First-principles data

Cu$_{7}$Ge (space group Fm$\bar{3}$m, no. 225), Sn dopant on a Ge site, 1 out of 4 / MS1 (remark: doubtful) / density of states N(E) averaged over approximately E$_{F}$ ± 0.4 eV 0.303 states/eV per atom
SrNiGe2 (space group R-3m) / r2SCAN / volume per atom 20.2 Å3/atom